Crystal & Symmetry & Functional & Incompressibility [GPa] \\
\hline
Y9Mg5Ni4 & P4/mmm & r2SCAN & 54 \\
MnCrTeO6 & C2/c & r²SCAN+U & 149 \\
La3CuO6 & Cmc21 & r2SCAN & 116 \\
Na2S2O6·2H2O & Pnma & r2SCAN & 26 \\
Sr5Sn4 & C2/m & r2SCAN & 33 \\
YAl3N4 & Cm & r2SCAN & 168 \\
Pd4PtIn5 & P4/mmm & r2SCAN & 139 \\
Sr7La & Fm-3m & r2SCAN & 14 \\